ZnMnGa4Se8 in No. 81 was studied in r²SCAN+rVV10, where its ρ_calc equals 5.06 g cm⁻³, its energy relative to competing phases equals 1 meV atom⁻¹ and its cohesive energy per atom equals 3.54 eV/atom.

Within HSE06, MgZn3Se4 in No. 121 is found to have a theoretical minimum direct energy gap of 2.68 eV and a bandgap calculated with spin–orbit coupling (SOC) of 2.54 eV.

BaCd2P2 in No. 164 was studied in an independent-particle absorption spectrum (r²SCAN, shifted to HSE06's gap), where its theoretical absorption onset relative to the band gap equals 0.06 eV.

ZnSc2S4 thiospinel was studied in r2SCAN, where its heat of formation equals -1.85 eV/atom.